Calculated properties

| Compound | Symmetry | System | Functional | Result |
|---|---|---|---|---|
| BiSbSeTe2 | #8 | - | PBE+D3(BJ) | formation enthalpy -0.2 eV atom⁻¹ |
| In3AlP2Sb2 | R3m | +0.5% uniaxial strain along [11-20] | DFT-PBEsol | unit cell dimension a 4.300 angstrom; lattice constant c 42.58 angstrom; ρ 4.928 g/cm^3; mean distance to the closest neighbouring atom 2.609 angstrom; min. Sb–1NN distance 2.668 angstrom; longest Sb–X distance (X = first-shell neighbor) 2.785 angstrom |